Computed values

DFT-PBEsol run on CoPd3Cu2Sn6 in P-3m1, -3% uniaxial strain along [0001], other dimensions held finished: calculated bandgap energy = 0.00 eV
DFT (LDA) run on W4S3Se5 in No. 156, +2.25% uniaxial strain parallel to [0001] finished: calculated bandgap energy = 0.78 eV